Computed values

At the r2SCAN+rVV10 level, a surface O atom (bonded to H and 3 Zn; donating an H bond to O; 1.7 Å below the adsorbate-free surface's top heavy atom) beside the adsorbed product of the step O-H* + TiCl4 → O-TiCl3* + HCl on hydroxylated wurtzite-phase ZnO(10-10) carrying 3.0 terminal and 3.0 bridging OH with 3.0 co-adsorbed H2O per nm² (adsorbed at an areal density of 0.75/nm²) (remark: the product may have lower forms) shows a bond length d(O-H) of 0.98 angstrom, a shortest O–Zn bond length of 1.99 angstrom, a length of the longest oxygen–zinc bond of 2.02 angstrom and a H···O distance of the donated hydrogen bond of 1.86 angstrom.

According to GGA-PBEsol, the band of the antisymmetric N-C stretch of CH2 bonded to C and N (mixed with the rock of CH3 bonded to C; rock of CH2 bonded to C and N; 6 modes per cell) at the reacting site after the step Si-H* + Hf(NEt2)4 → Si-Hf(NEt2)3* + HNEt2 on (2×1)-reconstructed Si(100) surface with each dimer atom capped by a single H (1.2 nm² per periodic cell) (remark: not checked against measurements; the product may have lower forms) has an absolute IR intensity A per cell (E-field perpendicular to the surface) of 34 km/mol.

At the r2SCAN+rVV10 level, the reaction N2H4(g) + CH3* → N2H3* + CH4(g) (exchange with a surface group; the molecule's H atom bonds to the surface group's C atom, and the rest of the molecule stays on the surface) at a surface Ga atom on H-terminated GaN(0001) apart from the reaction site (H coverage of 3/4 monolayer, adjacent Ga-H group, surface supercell of 1.05 nm²) (remark: not checked against measurements) shows an activation barrier from the adsorbed state of 1.47 eV, a transition state energy with respect to the isolated reactants of -0.87 eV and a reverse activation energy from the adsorbed products of 1.05 eV.

At the r2SCAN+rVV10 level, a shorted capacitor of wurtzite AlN (0001) between Pt(111) electrodes (8 cation planes thick, fcc Pt strained to fit the film, single domain, with 1/3 O added for each outermost cation at its top interface, polarized toward the top interface) (remark: not checked against measurements; an electrode reconstructed; an interface reacted; an electrode reconstructed in the reference capacitor; includes any change in the interface's reconstruction) shows an oxidation energy of the stoichiometric interface (relative to O2 at 0 K, uncorrected) of -1.69 eV per O added.

According to r²SCAN, dissolved Au in NbC in Fm-3m (rich limits set by the pure elements or spontaneous vacancies, ignoring other compounds) (remark: this method missed its lab check; this route is in doubt) has an equilibrium activation energy Q for diffusion via Nb vacancies in the Nb-rich limit, measured from its lowest-energy site of 6.63 eV, a Q (V_C mechanism, equilibrium, Nb-rich, from the most stable site) of 3.38 eV, a Q (V_Nb mechanism, equilibrium, C-rich, from the most stable site) of 6.44 eV and an equilibrium activation energy Q for diffusion via C vacancies in the C-rich limit, measured from its lowest-energy site of 3.44 eV.

At the GGA-PBEsol level, the band of the Hf-F stretch of F bonded to Hf and Mo (mixed with the skeletal bend at Mo bonded to five F and two O; Hf-O stretch of OH bonded to two Hf; the lower in wavenumber of 2 such; one mode per cell) at the reacting site before the step O-MoF5* + H2O → O-MoF4(OH)* + HF (earlier: MoF6 binds at O-H and loses F as HF) on hydroxylated m-HfO2(-111) (2.3 terminal OH and 2.3 μ-OH per nm²) (1.3 nm² per periodic cell) (remark: other bonds also changed, which the equation doesn't show) shows an average interatomic distance in the bonds that stretch of 2.177 angstrom.

At the DD-PBE0 level, interstitial H in amorphous In-Al oxide (In:Al = 2:1) (remark: a learned potential made the glass; not checked against measurements; only 6 of 12 sites gave a value; in r2SCAN it would probably ionise first at most sites; a larger cell would probably lower r2SCAN's barrier at some sites) shows a standard deviation over sites of the lowest single-hop barrier, charge -1, from H on metal to a hydroxyl of 0.22 eV.

At the DD-r2SCAN level, Sn on Zn's site in zinc-blende ZnSe in F-43m (net spin 1 μB at charge +1 and 0 μB at charge 0) shows a (0/+) defect level above the top of the valence band of 1.66 eV and a (0/+) defect level below the bottom of the conduction band of 1.15 eV.

According to r2SCAN+rVV10, an isolated Pt adatom at the B-type step (triangular microfacet) on Pd(111) (remark: this method missed its lab check on metal adatoms; the adatom is metastable, as it's lower once it enters or rearranges the surface; the slab's magnetism may be an artefact) has a ΔE_ads at the bottom of the step, from the free atom (negative for exothermic adsorption) of -5.344 eV.

According to r2SCAN with half a core hole, an O atom (of a hydroxyl; neighbours In at 2.13 Å (which has 6 O), Ga at 2.20 Å (5 O), In at 2.25 Å (6 O); H at 0.974 Å; 0.97 Å from the defect) at interstitial H (charge +1; as a hydroxyl; nearest metals Ga at 2.2 Å, In at 2.6 Å, In at 2.6 Å, In at 2.7 Å and In at 2.7 Å) in amorphous In-Ga-O with In:Ga = 3:1 (remark: such values missed their lab check; a learned potential made the glass) has a change in oxygen K-edge X-ray absorption onset energy from that of the same atom without the defect of 2.21 eV and an O K-edge XAS spectral centroid relative to that of the same atom in the absence of the defect of 1.61 eV.

According to HISS, the H_i–N_O pair in β-gallium oxide in C2/m (O sublattice position coordinated by 3 Ga atoms, mean separation 1.91 Å, total spin magnetization 1 μB (charge state +3), 0 μB (charge state +2), metastable state of the +2 defect) (remark: the pair isn't bound at some charges; the host also self-traps holes; such barriers missed their lab check, and real ones can be far lower) has a ΔEb for hole capture, q = +2 (classical, from potential energy curves along the configuration coordinate) of 0.04 eV and a Marcus barrier height for hole trapping at the defect with charge +2 of 0.09 eV.

According to r2SCAN+rVV10, the reaction O-SiH(NMe2)2* + glycol → O-SiH(NMe2)(OCH2CH2OH)* + HNMe2 (co-reactant's ligand exchange; following O-H* + SiH(NMe2)3 → O-SiH(NMe2)2* + HNMe2; the grafted Si is bonded to one O of the surface) on low-cristobalite SiO2(101) carrying 4.9 single (Q³) SiOH groups per 100 Å² (A_cell = 1.63 nm²) has a zero-point vibrational energy (ZPVE) correction to the barrier from the adsorbed state of -0.01 eV, a zero-point energy correction to the transition-state energy relative to the separated reactants of -0.02 eV, a ZPE contribution to the adsorption energy of the intact reactant of -0.01 eV and a ΔZPE (separated reactants → separated products) of 0.02 eV.

At the LC-ωPBE-D3(BJ)/SMD//B3LYP-D4 level, wet-chemical oxidation of the Ge-Ge bond in the germanium model cluster Ge(GeH3)2(OH)-GeH3 by aqueous H2O2 containing HF (3 more H2O in the explicit shell, preassociated etchant at 1 mol/L, alternative to the lowest route, oxidation in one elementary step) (remark: this method missed its lab check; ωB97M-V's barriers for Ge and SiGe are far above those from measured etch rates) shows an activation free energy at 25 °C (largest rise from the reactants or any earlier minimum) of 171.6 kJ/mol.

At the r²SCAN level, a Ga atom (bonded to 4 O; 2.88 Å from the defect) at interstitial H (charge +1; as a hydroxyl; nearest metals Ga at 2.4 Å, Ga at 2.5 Å, In at 2.6 Å, Ga at 2.9 Å and In at 3.3 Å) in amorphous In-Ga-O with In:Ga = 1:2 (remark: such values missed their lab check; a learned potential made the glass; includes a lasting rearrangement of the glass) shows a gallium-71 quadrupolar coupling C_Q of 17.8 MHz and a quadrupolar asymmetry of 0.66.

At the HSE06 ΔSCF on r2SCAN+rVV10 geometries level, a surface F atom (bonded to 2 Al; 0.1 Å below the adsorbate-free surface's top heavy atom) beside reacted HfCl4 (split into Cl3Hf (on F) and Cl (on Al)) on fluorinated α-Al2O3(1-102) with 8.2 terminal and 8.2 bridging F per nm² (adsorbed at an areal density of 0.82/nm²) (remark: its lab check passed, but had no case like this; the surface is metastable, as it has a lower form; other products may be lower) shows a binding energy Eb of the fluorine 1s level with respect to the vacuum level of the surface without adsorbates (calibrated to one measured line) of 696.63 eV.

According to r2SCAN + T-matrix and Boltzmann transport, the point defect Ti_Ga in zinc-blende gallium arsenide in F-43m (q = -1, S = 2/2, without phonon–carrier scattering, n_def = 1×10²⁰ cm⁻³) (remark: this method missed its lab check on dopants that give free carriers; leaves out scattering by the defect's spin or reorientation) has a mode-averaged phonon scattering rate at 0.5 THz due solely to defect-induced mass disorder of 0.0011 ns⁻¹, a mode-averaged phonon scattering rate at 1 THz due solely to defect-induced mass disorder of 0.020 ns⁻¹, a mode-averaged phonon scattering rate at 1.5 THz due solely to defect-induced mass disorder of 0.15 ns⁻¹, a mode-averaged phonon scattering rate at 2 THz due solely to defect-induced mass disorder of 1.0 ns⁻¹, a mode-averaged phonon scattering rate at 3 THz due solely to defect-induced mass disorder of 5.4 ns⁻¹ and a mode-averaged phonon scattering rate at 4 THz due solely to defect-induced mass disorder of 0.88 ns⁻¹.